When Sb$_\text{Te}$ (site 1 of 2) in SnHf$_{4}$Se$_{8}$Te$_{2}$ (P3m1) (1 out of 6) is calculated with PET-OMAD-S (machine-learned potential) (remark: doubtful: it includes the strain energy of another functional's geometry), the substitution energy E$_{sub}$ is 1.4 eV.
We ran r²SCAN+SOC on a (101) slab of Pt$_{4}$V (I4/m) (9.8 Å slab) (remark: doubtful: it includes the strain energy of another functional's geometry) and found that its surface energy γ is 2.4 J/m².